First-principles data

BiF8FeSb [Cm] by BEEF-vdW (remark: doubtful: it includes the strain energy of another functional's geometry) => energy of mixing from FeBi2F8 and FeSb2F8 in the C2/m structure 9.937 meV/atom
Ba2SnBi2 [P4/mbm], (100) surface, 8.4 Å film by DFT-LDA => work function 2.87 eV
Hf2S5Se3Sn2 [P3m1], neutral Hf self-interstitial (Hf_i), 48-atom cell by GGA-PBEsol (remark: doubtful) => net spin moment of the cell 0.357 μB, largest spin moment on one atom 0.049 μB
Co4Ta5W [P4/mmm] by r²SCAN => volume 14.6 Å³/atom
ScHfTi2Sb2 [I4mm], Mo substituting for Ti, 1 in 10 by DFT-LDA (remark: doubtful: it includes the strain energy of another functional's geometry) => substitution energy 0.52 eV
TiCu2Al [Fm-3m], Hf substituting for Cu, 1 in 16 by WC => density of states within about 0.4 eV of the Fermi level 0.555 states/eV per atom
SrCrMn2F8 [Cmmm], (100) surface, 3.5 Å film by GGA-PBEsol (remark: not the ground state) => work function 4.26 eV
Pb4SnSe2Te3 [I4mm] by WC (remark: doubtful: it includes the strain energy of another functional's geometry) => formation energy -0.44 eV/atom